First-principles data

HSE run on interstitial O near the interface of amorphous Al2O3 on amorphous SiO2, 2.7 Å into the amorphous Al2O3 from interface 1, bonded to 1 Al + 1 Si at charge 0, bonded to 3 Al at charge -2 (remark: one site in one model; shallow levels aren't counted; includes a wider rearrangement of the stack; the defect moves or rebonds away from this site) finished: thermodynamically stable charge state with E_F at the valence band maximum of amorphous Al2O3 = 0.00 e, stable charge state at the CBM of amorphous Al2O3 = -2 e